orthorhombic Ba₃In₂Ge₂ (Immm, no. 71) was studied in r2SCAN meta-GGA, where its occupation n_5p per Ba atom equals 6.0, its occupied Ba 5p band center relative to the Fermi level equals -14.04 eV, its occupation n_5s per In atom equals 1.2, its occupied In 5s band center relative to the Fermi level equals -5.70 eV, its occupation n_5p per In atom equals 2.5 and its occupied In 5p band center relative to the Fermi level equals -2.42 eV.
Within r2SCAN meta-GGA, monoclinic Cs₂U₄Nb₄O₂₃ (Cm, no. 8) is found to have an occupation n_4d per Nb atom of 2.5, a barycentre of the filled part of the Nb 4d band referenced to the valence band edge E_v of -3.88 eV, an occupation n_2p per O atom of 4.6 and a barycentre of the filled part of the O 2p band referenced to the valence band edge E_v of -2.42 eV.